formula, space group, theory, harmonic mean of the directional hole effective masses [m₀]
ZrIn2SnO6, R32, PBE, 1.858